First-principles data

reaction Ni(PF3)4* → Ni(PF3)3* + PF3* on the Al/Ni termination of NiAl(110) precovered by CH3CH(CH2)CH3 at 1.8 per nm², 1.64 nm² cell by harmonic transition-state theory on rev-vdW-DF2 (remark: this method missed its lab check on clean surfaces' barriers; only an estimate, as no saddle converged; may be too fast, as any rise to the separated fragments isn't counted) => log10 of the rate constant of the forward reaction in s⁻¹ at 200 °C -1.9, log10 of the rate constant of the forward reaction in s⁻¹ at 300 °C 0.7, log10 of the rate constant of the forward reaction in s⁻¹ at 400 °C 2.6, log10 of the reactive sticking probability at 300 °C, assuming no blocking by the layer -11.3
SiHOCH(CH3)2* → CH3CH(CH3)O* + SiH* on Si/Ti-terminated Ti5Si3(0001) by harmonic transition-state theory on optB88-vdW//rev-vdW-DF2 (remark: the same calculation in rev-vdW-DF2 missed its lab check on barriers; the program warned about an electronic state; the barrier may be too low, as DFT didn't follow the whole path) => log10 of the rate constant of the forward reaction in s⁻¹ at 200 °C 9.6, log10 of the rate constant of the forward reaction in s⁻¹ at 300 °C 10.2, log10 of the rate constant of the forward reaction in s⁻¹ at 400 °C 10.7, log10 kb (s⁻¹ per site, unit coverages) at 300 °C 1.4
cleavage of SiH2Cl2* into SiH2Cl* + Cl* on a CoSi2(111) slab terminated by Si and pre-covered by 1.3 diisopropylacetamidinate per nm², 1.49 nm² cell, iPr-amd: N,N'-diisopropylacetamidinate by harmonic transition-state theory on optB88-vdW//rev-vdW-DF2 (remark: the same calculation in rev-vdW-DF2 missed its lab check on clean surfaces' barriers) => log10 of the rate constant of the forward reaction in s⁻¹ at 200 °C 1.7, log10 of the rate constant of the forward reaction in s⁻¹ at 300 °C 3.5, log10 of the rate constant of the forward reaction in s⁻¹ at 400 °C 4.7, log10 kb (s⁻¹ per site, unit coverages) at 300 °C -2.2, log10 of the reactive sticking probability at 300 °C, assuming no blocking by the layer -8.1
SiH3Cl* → SiH2Cl* + H* on O-precovered, Si-terminated Mo3Si(110) (17.0 O/nm²), 1.35 nm² cell by harmonic transition-state theory on optB88-vdW//rev-vdW-DF2 (remark: the same calculation in rev-vdW-DF2 missed its lab check on clean surfaces' barriers; the surface itself rearranges; the layer rearranges into a lower form than its reference; it may split as it lands; the layer has a lower arrangement that the search missed; counts from the reactant's rearranged layer; the top may be too high, as its layer is in a higher form than the reactant's; the search may have missed a lower arrangement of the layer; may include a further rebuilding of the surface; only an estimate, as no saddle converged) => log10 of the rate constant of the forward reaction in s⁻¹ at 200 °C -34.7, log10 of the rate constant of the forward reaction in s⁻¹ at 300 °C -26.7, log10 of the rate constant of the forward reaction in s⁻¹ at 400 °C -21.1